Calculated properties

With DFT-r2SCAN, we obtain for Zr3In3Al2 in P-62m a plasma frequency of 2.84 eV, a rms Fermi velocity of 3.63 ×10⁵ m/s, a resistivity times mean free path of 27.6 ×10⁻¹⁶ Ω m², a lowest plasma frequency of 1.40 eV, a highest plasma frequency of 4.50 eV and a resistivity times mean free path along best axis of 12.0 ×10⁻¹⁶ Ω m².
With DFT-r2SCAN, we obtain for ZrNi<sub>6</sub>Sn in P4/mmm, No. 123 an electrons per atom (filled shells, Sn 5p) of 3.0 and a band centre from the Fermi level (filled shells, Sn 5p) of -4.65 eV.
With DFT-r2SCAN, we obtain for YCu<sub>3</sub>Zn in I4mm, No. 107 an interband ε2 (0.5 eV) of 88, an interband ε2 (0.75 eV) of 70, an interband ε2 (1 eV) of 40, an interband ε2 (1.25 eV) of 20, an interband ε2 (1.5 eV) of 15 and an interband ε2 (2 eV) of 7.4.
With DFT-r2SCAN, we obtain for Au8Zn2Sn in C2/m an interband ε2 (3 eV) of 7.4 and an interband ε2 (5 eV) of 4.7.
With DFT-r2SCAN, we obtain for Zr3Te in P21/m a unscreened plasma energy of free electrons of 2.53 eV, a least unscreened plasma energy over polarisations of 1.83 eV, a lowest plasmon of 17.42 eV, a sunlight absorbed by an opaque piece of 45 %, a daylight through a 10 nm film of 23 % and a width of hyperbolic range of 0.00 eV.
Calculations on CaLa3Fe in Pm-3m with DFT-r2SCAN yield an absorption of a small sphere in water (400 to 700 nm) of 19 μm²/μm³ and an absorption of a small sphere in water (700 to 1350 nm) of 6.1 μm²/μm³.
With r²SCAN+U+rVV10, we obtain for Cs<sub>2</sub>KMoBr<sub>6</sub> in Fm-3m, No. 225 an electrons per atom (filled shells, Br 4p) of 5.6 and a band centre from the valence band top (filled shells, Br 4p) of -1.50 eV.
Calculations on TlSbF4 in P21/c with DFT-HSE06 yield a calculated least direct gap of 5.25 eV, a calculated band gap with spin-orbit coupling of 4.98 eV and a calculated least direct gap with spin-orbit coupling of 5.05 eV.
With r²SCAN+rVV10, we obtain for InAlSeS<sub>2</sub> in Cmc2<sub>1</sub>, No. 36 a hole mass (along b) of 0.65 m_e, a hole mass (along a) of 1.5 m_e and a hole mass (along c) of 1.6 m_e.
With DFT-r2SCAN, we obtain for MnRuSi in Pnma, No. 62 a log moment slope with log volume of 0.71 and a hydrostatic bulk modulus of 149 GPa.
Calculations on Na4TlCe3S8 in R-3m with DFT-r2SCAN yield a magnetisation of 0.022 T and a spin polarisation at Fermi level of 26 %.
Calculations on Sn<sub>3</sub>SbAs<sub>2</sub> in Fmm2, No. 42 with r²SCAN+rVV10 yield a states at the Fermi level of 0.29 per eV per atom.
Calculations on SrTi<sub>2</sub>As<sub>2</sub>O in P4/mmm, No. 123 with DFT-r2SCAN yield a net magnetic moment of 0.00 μB per atom.
With DFT-r2SCAN, we obtain for SrPtAl<sub>2</sub>Ge in I4mm, No. 107 a unscreened plasma energy of free electrons of 4.59 eV, a least unscreened plasma energy over polarisations of 3.74 eV, a lowest plasmon of 14.33 eV, a sunlight absorbed by an opaque piece of 48 %, a daylight through a 10 nm film of 20 % and a width of hyperbolic range of 0.00 eV.
With DFT-r2SCAN, we obtain for Ti<sub>6</sub>MnIn<sub>2</sub> in P-62m, No. 189 a quadrupole coupling size (In) of 318 MHz and a highest NQR line (In) of 53.1 MHz.
With r²SCAN+rVV10, we obtain for C<sub>8</sub>H<sub>7</sub>BrO<sub>3</sub> in C2/c, No. 15 a mean electron effective mass of 11.00 electron masses.